First-principles data

AuAl$_2$ [Fm-3m, no. 225], freestanding NW (wire axis ∥ [110], D = 0.47 nm), wire stoichiometry Al$_3$Au, 4 atoms in the 1D unit cell by r2SCAN (remark: this method missed its lab check on elements' work functions; partly reconstructed from the ideal cut) -> work function 4.33 eV
N,N'-dimethylacetamidinate (Me-amd) overlayer on the Al-terminated Ni$_2$Al$_3$(10-11) surface, 1.21 nm² cell, Me-amd: N,N'-dimethylacetamidinate by rev-vdW-DF2 (remark: a forced packing, past saturation) -> work function (5.0 per nm²) 2.31 eV, mean Bader charge per adsorbate (5.0 per nm²) -0.94 e
TiSi$_2$ [Fddd, no. 70], isolated 2.98 nm thick (001) slab, thickness of 14 atomic layers, top surface covered by an ordered layer of adsorbed hydrogen at 5.1 atoms nm⁻², lattice parameters ordered a < b < c by RPBE on rescaled r2SCAN geometries (remark: this method missed its lab check on elements' work functions) -> work function (mean of the top and bottom faces) 3.68 eV
Al$_3$Zr [I4/mmm, no. 139], isolated 0.83 nm thick (101) slab, D023, 17 atomic planes, Al on top and bottom, termination cut 0.49 Å over the next Al layer by r2SCAN (remark: this method missed its lab check on elements' work functions) -> work function 4.67 eV
initially unpassivated niobium (110) surface with hydrogen adsorbed to an areal density of 6.5 atoms/nm², 0.92 nm² surface cell by r2SCAN+rVV10 (remark: this method missed its lab check on level shifts) -> work function 4.51 eV, change in work function from the unmodified surface -0.18 eV
initially clean ZrN(100) after adsorption of 14.3 Cl atoms per nm², 0.84 nm² surface cell by r2SCAN+rVV10 (remark: a rebuilt layer, which a real surface needn't reach; its electronic state is in doubt; the slab may be too thin; this coverage is unstable against its neighbours, or a lower structure was missed) -> work function 5.13 eV, change in work function from the unmodified surface 2.84 eV
Os$_2$Al$_3$ [I4/mmm, no. 139], freestanding NW (wire axis ∥ [100], D = 0.75 nm), wire stoichiometry Al$_6$Os$_4$, 10 atoms in the 1D unit cell by RPBE on rescaled r2SCAN geometries (remark: this method missed its lab check on elements' work functions) -> work function 4.21 eV
initially unpassivated silver (111) surface with bromine adsorbed to an areal density of 6.9 atoms/nm², 0.86 nm² surface cell by r2SCAN+rVV10 (remark: a rebuilt layer, which a real surface needn't reach; this method missed its lab check on level shifts) -> work function 5.62 eV, change in work function from the unmodified surface 1.11 eV